{"compound": "SiO2/4H-SiC stack with (0001) and (000-1) interfaces", "system": "Si atom (bonded to 1 O at 1.64 Å, 2 C at 1.90 to 1.98 Å and 1 Si at 2.40 Å; 1.9 Å from the defect's centre; 0.6 Å into the 4H-SiC from the interface at the Si face (0001) of 4H-SiC) at a C vacancy (charge -2; 1.3 Å into the 4H-SiC from the interface at the Si face (0001) of 4H-SiC) in a stack", "method": "HSE06 ΔSCF", "remark": "atoms' shifts narrowly missed their lab check; one small model of the interface; the frozen core made Si's shifts 12% too large in test molecules", "Si 2p CLS vs. the mean BE inside defect-free 4H-SiC [eV]": -1.35}
{"compound": "SiO2/Si(001) interface", "system": "Si atom (bonded to 1 H at 1.49 Å and 3 Si at 2.31 to 2.53 Å; 3.9 Å from the defect's centre; 0.9 Å into the Si from the interface) at a regular Si-Si bond with added H (charge -1; 0.3 Å into the amorphous SiO2 from the interface) in a stack", "method": "PBEsol ΔSCF on HSE06 geometries", "remark": "atoms' shifts narrowly missed their lab check; one small model of the interface; the passivant doesn't stay bonded at the defect; the frozen core made Si's shifts 12% too large in test molecules", "Si 2p CLS vs. the same atom with the defect absent [eV]": -1.00, "initial-state term of ΔEB(Si 2p) relative to the same atom in the defect-free model [eV]": -0.93, "final-state term of ΔEB(Si 2p) relative to the same atom in the defect-free model [eV]": -0.07}